## m-HfO₂, complex formed by Sr at the Hf position and W at the Hf position
PBE0 results
complex binding energy ((Sr_Hf–W_Hf)⁰ formed from Sr_Hf²⁻ + W_Hf²⁺, positive means attraction): 1.27 eV
complex binding energy ((Sr_Hf–W_Hf)⁻ formed from Sr_Hf²⁻ + W_Hf⁺, positive means attraction): 0.72 eV
complex binding energy ((Sr_Hf–W_Hf)²⁻ formed from Sr_Hf²⁻ + W_Hf⁰, positive means attraction): 0.18 eV
complex binding energy ((Sr_Hf–W_Hf)³⁻ formed from Sr_Hf²⁻ + W_Hf⁻, positive means attraction): -0.45 eV